With r2SCAN+rVV10, we obtain for Bi_4 on hydroxylated m-HfO<sub>2</sub>(-111) (2.3 terminal and 2.3 bridging OH groups per nm²) (lowest-energy structure lying parallel to the surface) (remark: the flat form isn't level) a shortest Bi-Bi distance within the cluster of 2.91 Å, a shortest distance to a surface O atom of 2.42 Å, a net Bader charge on the cluster of 0.22 e, a net Hirshfeld spin moment on the cluster of 0.0 μB and an adhesion energy against the free cluster frozen in this shape (positive if bound) of 1.83 eV.

Calculations on the complex formed by a beryllium-on-indium substitution and a magnesium-on-indium substitution in zinc blende indium phosphide (F-43m, cubic) (most stable geometry for each charge state) with HSE06 yield a change in formation energy at a hydrostatic volume change of -1.5% (charge 0) of -77 meV, a change in formation energy at a hydrostatic volume change of +1.5% (charge 0) of 60 meV, a change in formation energy at -2% biaxial strain in the (001) plane in the most favourable orientation (charge 0) of -254 meV, a change in formation energy at +2% biaxial strain in the (001) plane in the most favourable orientation (charge 0) of 0 meV, a change in formation energy at -1% strain under uniaxial stress along [110] in the most favourable orientation (charge 0) of -78 meV and a change in formation energy at +1% strain under uniaxial stress along [110] in the most favourable orientation (charge 0) of -4 meV.